DFT results

compound	symmetry	system	theory	remark	result
(0001) hexagonal InGaSe3 surface	P6_1	-	DFT (r2SCAN)	may be polar	specific surface energy 0.4 J/m²
Cu3Ga	Pmmn	(001) surface	DFT (r2SCAN)	-	meta-GGA (r2SCAN) adsorption energy for *F -0.354 eV
monoclinic CoNi7Si8	Pm	-	DFT (r2SCAN)	-	volume 12 Å3/atom
(211) cubic Pt7Sn surface	Fm-3m	-	DFT (r2SCAN)	-	specific surface energy 1.6 J/m²